Calculated properties

the reaction MoH2Cp2* → MoH2(cyclo[CCHCHCHCH])(Cp)* + H* on Mo(321) precovered with 10.8 NH per nm² (supercell area of 1.67 nm²) was studied in r2SCAN+rVV10//rev-vdW-DF2 (remark: the same calculation in rev-vdW-DF2 missed its lab check on clean surfaces' barriers; a pose with a barely broken bond is lower; an adsorbed state may be short-lived), where its forward activation barrier from the adsorbed reactant equals 0.67 eV.
Within rev-vdW-DF2, the surface reaction CH₃N(C)CH(O)CHN(C)CH₃_ads → CH₃N(C)CHCHO_ads + CH₃NC_ads over Co(0001) (remark: this method missed its lab check) is found to have a forward activation barrier from the adsorbed reactant of 0.43 eV.
the reaction Ru(tmm)(CO)3* → Ru(CH2C(CH)CH2)(CO)3* + H* on Ru(10-15) precovered with 8.9 CO per nm² (1.69 nm² cell, tmm: trimethylenemethane) was studied in r2SCAN+rVV10//rev-vdW-DF2 (remark: the same calculation in rev-vdW-DF2 missed its lab check on clean surfaces' barriers; an adsorbed state may be short-lived), where its forward activation barrier from the adsorbed reactant equals 1.11 eV.
Within rev-vdW-DF2, the reaction Cu(P(CH3)3)(acac)* → Cu(P(CH3)3)* + acac* on Al-terminated θ-CuAl2(001) precovered with 5.5 CH3 per nm² (1.83 nm² cell, acac: acetylacetonate) (remark: this method missed its lab check on clean surfaces' barriers; the surface itself rearranges; the layer rearranges into a higher form than its reference, and a lower one may exist; it may split as it lands; only an estimate, as no saddle converged) is found to have a forward activation barrier from the adsorbed reactant of 0.08 eV.
Within optB88-vdW//rev-vdW-DF2, the reaction RhCp(CO)2* → Rh(CO)2* + (Cp)* on Rh(211) precovered with 7.9 NH per nm² (supercell area of 1.78 nm²) (remark: the same calculation in rev-vdW-DF2 missed its lab check on clean surfaces' barriers; an adsorbate's ring lies on the surface, and has nearly left its metal) is found to have a forward activation barrier from the adsorbed reactant of 0.91 eV.
CH₄* → CH₃* + H* on the Al-terminated D0₂₃ ZrAl₃(110) surface was studied in RPBE//rev-vdW-DF2, where its forward activation barrier from the adsorbed reactant equals 1.55 eV and its transition-state energy relative to the gas-phase reactant equals 1.60 eV.
Within RPBE//rev-vdW-DF2, SiH₃N(CH₃)₂(ads) → N(CH₃)₂(ads) + SiH₃(ads) on Mo₃Si(110) (Si termination, O precoverage 16.3 nm⁻²) (supercell area of 1.35 nm²) (remark: the surface itself rearranges; the layer rearranges into a lower form than its reference; it may split as it lands; the barrier may be too high, as the path starts above the reactants' lowest state; counts from the reactant's rearranged layer; the top may be too high, as its layer is in a higher form than the reactant's; the search may have missed a lower arrangement of the layer; may include a further rebuilding of the surface) is found to have a forward activation barrier from the adsorbed reactant of 2.85 eV.
the reaction Al(CH3)2Cl* → Al(CH3)2* + Cl* on Al-terminated RuAl(100) precovered with 1.9 tmm per nm² (1.07 nm² cell, tmm: trimethylenemethane) was studied in optB88-vdW//rev-vdW-DF2 (remark: the same calculation in rev-vdW-DF2 missed its lab check on clean surfaces' barriers; the barrier may be too high, as the path starts above the reactants' lowest state; the program warned about an electronic state), where its forward activation barrier from the adsorbed reactant equals 0.74 eV, its transition-state energy relative to the gas-phase reactant equals -1.10 eV and its transition-state energy relative to that on the clean surface, both referenced to the gas phase equals 0.18 eV.
the reaction SiI2N(C(CH3)(NCH3))(CH3)* → Me-amd* + SiI2* on Ni/Si-terminated NiSi(010) (axes b < a < c) (Me-amd: N,N'-dimethylacetamidinate) was studied in rev-vdW-DF2 (remark: this method missed its lab check), where its forward activation barrier from the adsorbed reactant equals 1.03 eV.
Within optB88-vdW//rev-vdW-DF2, the reaction Hf(HN(CH3)2)(N(CH3)2)(NH2)* → Hf(N(CH3)2)(NH2)* + HN(CH3)2* on Hf/N-terminated HfN(100) (remark: the same calculation in rev-vdW-DF2 missed its lab check; the barrier may be too low, as DFT didn't follow the whole path) is found to have a forward activation barrier from the adsorbed reactant of 0.61 eV.
the reaction NH* → H* + N* on Al/Cu-terminated η2-CuAl(001) (axes b < c < a) was studied in rev-vdW-DF2 (remark: this method missed its lab check), where its forward activation barrier from the adsorbed reactant equals 1.72 eV.
Within optB88-vdW//rev-vdW-DF2, the reaction Ti(CH3)2Cp2* → Ti(CH2)(CH3)Cp2* + H* on Si/Ti-terminated Ti5Si3(0001) (remark: the same calculation in rev-vdW-DF2 missed its lab check; the program warned about an electronic state; only an estimate, as no saddle converged) is found to have a forward activation barrier from the adsorbed reactant of 0.69 eV and a transition-state energy relative to the gas-phase reactant of -1.13 eV.
the reaction CH3OH* → CH3* + OH* on Ir(211) precovered with 1.6 (Cp) per nm² (1.82 nm² cell) was studied in optB88-vdW//rev-vdW-DF2 (remark: the same calculation in rev-vdW-DF2 missed its lab check on clean surfaces' barriers), where its forward activation barrier from the adsorbed reactant equals 1.49 eV, its reverse E_a relative to isolated adsorbed products equals 2.50 eV and its transition-state energy relative to the gas-phase reactant equals 0.67 eV.
Within optB88-vdW//rev-vdW-DF2, *Al(CH₃)F → *AlF + *CH₃ on the Al-terminated (100) facet of NiAl (remark: the same calculation in rev-vdW-DF2 missed its lab check) is found to have a forward activation barrier from the adsorbed reactant of 0.53 eV.
the reaction CHCHCCH* → CHCCH* + CH* on Mo/Si-terminated tetragonal MoSi₂(110) was studied in r2SCAN+rVV10//rev-vdW-DF2 (remark: the same calculation in rev-vdW-DF2 missed its lab check), where its forward activation barrier from the adsorbed reactant equals 1.56 eV.
dissociation of adsorbed OH into H and O on the mixed Al/Rh-terminated (110) surface of RhAl at a precoverage of 8.9 O per nm² (supercell area of 1.01 nm²) was studied in rev-vdW-DF2 (remark: this method missed its lab check on clean surfaces' barriers; the surface itself rearranges; the barrier may be too high, as the path starts above the reactants' lowest state; the layer rearranges into a higher form than its reference, and a lower one may exist; may include a further rebuilding of the surface), where its forward activation barrier from the adsorbed reactant equals 1.60 eV.